DFT-HSE06 gives LaBi3Ge3Se9S3 [R3c, rhombohedral] an absolute Raman efficiency of the dominant line above 50 cm⁻¹ at the HSE06 level of 5106.8 10⁻⁹ per cm and steradian, a sum of HSE06 scattering efficiencies of all Raman peaks above 50 cm⁻¹ excluding longitudinal optical phonons of 45406.3 10⁻⁹ per cm and steradian, an integrated intensity of the strongest Raman mode normalized to the total spectral area, calculated with HSE06 of 11 % and a maximum phonon frequency ω_max at Γ (HSE06, no NAC) of 389 cm^-1.
DFT-r2SCAN predicts that Sr6MgAl6HfO18 [R-3] has a formation energy from the elements of -3.24 eV per atom.
Boltzmann equation in PET-MAD, on a structure that the potential relaxed and DFT didn't gives AgGa3As2Se2 [P-4m2, tetragonal] (temperature: 300, grain: 50) an orientationally averaged lattice thermal conductivity κ_lat with grain-boundary scattering (d = 50 nm, T = 300 K, ML potential, BTE) of 1.82 W/(m K).
DFT-r2SCAN predicts that K8LiTe [P-3m1] has a formation energy from the elements of -0.36 eV per atom.
DFT-HSE06 gives Zn4SiO6 [I-42d, tetragonal] a magnetic moment of 0.00 Bohr magnetons per atom.
r²SCAN+rVV10 predicts that (ClF2)(BF4) [Amm2, orthorhombic] has a ρ_calc of 2.49 g cm⁻³, an energy relative to competing phases of 40 meV per atom and a cohesive energy Ec of 3.49 eV per atom.
r²SCAN+rVV10 predicts that NaInSb4 [C2, monoclinic] has a magnetic moment of 0.00 Bohr magnetons per atom.
DFT-HSE06 predicts that LiGe2SbTe4 [R3m, rhombohedral] has a theoretical band gap Eg of 1.03 eV.
r²SCAN+U with the gap of HSE06, with independent particles predicts that Ti4O6NF [Cm, monoclinic] has an imaginary part of the film's refractive index at 248 nm of 1.30 and a thin-film refractive index (n) at λ = 248 nm of 3.14.
DFT-HSE06 predicts that ZrNb2WO4(AsO4)4 [P4] (carriers: holes) (remark: or more) has a HSE06 hole effective mass along the heaviest direction of 50 m0.
r²SCAN+D4 predicts that the LiZrTe2 (0001) surface [P-3m1, trigonal] has a surface energy γ of 0.47 J/m2.
DFT-r2SCAN predicts that the L12 CoNi3 (111) surface [Pm-3m, cubic] has a work function of 4.90 eV.
B3LYP gives TiO2 [Pmmn, orthorhombic] a magnetic moment of 0.00 Bohr magnetons per atom.
AMSET, without screening, in r²SCAN with spin-orbit coupling predicts that InGaTe5 [I-4, tetragonal] (temperature: 600, carriers: electrons, doping: 19) has a μn at 600 K from AMSET of 51 cm²/(V s), a Seebeck coefficient calculated with AMSET at 600 K and an electron concentration of 10¹⁹ cm⁻³ of -379 μV K⁻¹ and an AMSET power factor at 600 K and optimal electron doping of 25.2 μW/(cm K²).
DFT-r2SCAN predicts that Ba5Bi6O18 [R-3, rhombohedral] has an incompressibility of 80 GPa.
DD-RSH-CAM with spin-orbit coupling predicts that LiBiGeS4 [P4/nnc, tetragonal] has a theoretical Eg^dir − Eg (DD-RSH-CAM) of 0.03 eV.